At the LAK on r2SCAN geometries level, a Zn atom (bonded to 4 O; 3.95 Å from the defect) at interstitial H (charge -1; as a hydroxyl; nearest metals Zn at 2.2 Å, Zn at 2.4 Å, In at 2.8 Å, Ga at 2.9 Å and Zn at 3.1 Å) in amorphous InGaZnO$_4$ (a-InGaZnO$_4$) (remark: such values missed their lab check; a learned potential made the glass; metals trap two of the electrons, and in HSE06 such forms are almost never as stable as charge +1; includes a lasting rearrangement of the glass) shows a ⁶⁷Zn quadrupolar coupling constant C_Q of 31.6 MHz. According to HSE, a Si dangling bond (backed by three O) near the interface of SiO2 on the polar faces of 4H-SiC (4.6 Å into the amorphous SiO2 from interface 1, the Si face, (0001), of 4H-SiC against SiO2, total charge +1, reaction: Si-H + H on an anion → bare Si + H2) (remark: one path at one site in one model; the bonds that change differ from those named; this method missed its lab check) has a forward barrier height of 1.21 eV, a reverse reaction barrier of 0.74 eV and an energy change of the reaction (products minus reactants) of 0.46 eV.